Simulation summary

Task: estimate the HSE06 on r2SCAN geometries result for an In atom (bonded to 5 O; 2.72 Å from the defect) at interstitial H (charge +1; as a hydroxyl; nearest metals Ga at 2.5 Å, In at 2.7 Å, Zn at 3.0 Å, In at 3.2 Å and Ga at 3.6 Å) in non-crystalline InGaZnO4 formed by cooling at 270 kelvin per picosecond (remark: such values missed their lab check, which had only other elements; a learned potential made the glass).
Answer: quadrupole coupling C_Q of ¹¹⁵In -233 MHz